Simulation summary

| Crystal | Case | Theory | Remark | ¹⁷O a_iso [MHz] | Smallest-magnitude principal value of the ¹⁷O hyperfine tensor [MHz] | Intermediate-magnitude ¹⁷O A-tensor principal component [MHz] | Principal ¹⁷O hyperfine coupling constant of largest magnitude [MHz] |
|---|---|---|---|---|---|---|---|
| a-InGaZnO4 cooled at a rate of 3 × 10¹² K/s | O atom (neighbours Ga at 1.84 Å (which has 3 O), Zn at 1.93 Å (4 O), In at 2.10 Å (6 O); 3.04 Å from the defect) at an O vacancy (charge +1; the missing O was bonded to 2 Ga and 1 Zn; nearest metals Ga at 1.6 Å, Zn at 1.7 Å, Ga at 2.1 Å, Zn at 3.6 Å and Zn at 3.6 Å) | DFT-r2SCAN | not checked against measurements; a learned potential made the glass; this form is never the stable one in HSE06 | -39.8 | -28.3 | -28.7 | -62.4 |